Calculated properties

formula  symmetry  theory  elastic shear modulus [GPa]  elastic modulus [GPa]  ν  crystal density [g/cc]  bulk modulus [GPa]  universal anisotropy index (5G_V/G_R + K_V/K_R − 6)
ZnNiSr2N  P4/mmm  DFT-r2SCAN  32.5  82.8  0.27  4.94  58.6  1.8